DFT results

Calculations on CePa2Pu3N6 (space group C2/m) with r2SCAN yield a net magnetic moment of 1.28 μB per atom.